Simulation summary

crystal & symmetry & case & functional & relaxation volume Ω$_{rel}$ of an interstitial palladium atom [Å^3] & M$_{tot}$(host cell + one Pd atom) − M$_{tot}$(host cell) [μB] \\
\hline
HfY$_{2}$N$_{3}$ & Immm & $\mathrm{Pd_{i}}$ defect & r²SCAN & 27.1 & 0.00 \\